Computed values

HSE06 ΔSCF on r²SCAN geometries gives a phosphorus-site vacancy neighboring a silicon substitutional on gallium (VP–SiGa) in cubic gallium phosphide (charge 0, atom: P with 1 Si at 2.32 Å and 3 Ga at 2.36 to 2.38 Å, 2.3 Å from the defect) (remark: such values missed their lab check, which had only other elements; one k-point can split like atoms by about 0.3 eV) a P 2p core-level shift (CLS) referenced to the ideal bulk crystal of 0.06 eV.